With r2SCAN meta-GGA, we obtain for Ga1 In2 Ir2 (Ibam, No. 72) a formation energy of -0.28 eV per atom.

Calculations on In3 Nb2 Ti3 (Immm, No. 71) with r2SCAN meta-GGA yield a formation energy of -0.17 eV per atom.

Calculations on Ta2GaAl (Cmcm) with r2SCAN meta-GGA yield a formation energy of -0.28 eV per atom.

Calculations on Cs3RhCl6 (C2/m) with r2SCAN+rVV10 yield a formation energy of -1.80 eV per atom.

Calculations on C26H24CuN6O6 (P-1, No. 2) with r2SCAN+rVV10 yield a formation energy of -0.21 eV per atom.

Calculations on C14H16F5N3O (P-1, No. 2) with r2SCAN+rVV10 yield a formation energy of -0.33 eV per atom.

Calculations on Al4 B6 Ba3 F1 K3 Li2 O20 (P-62c, No. 190) with r2SCAN meta-GGA yield a formation energy of -2.91 eV per atom.

With r2SCAN meta-GGA, we obtain for Gd1 Ni1 Si2 (Cmcm, No. 63) a formation energy of -0.85 eV per atom.